Simulation summary

ordered InSb<sub>0.25</sub>As<sub>0.25</sub>P<sub>0.5</sub> [P-42m, tetragonal]
functional: GGA-PBEsol
remark: doubtful: it includes the strain energy of another functional's geometry
formation energy referenced to the P-43m phases of In<sub>4</sub>AsP<sub>3</sub> and In<sub>4</sub>Sb<sub>3</sub>As: 26.90 meV/atom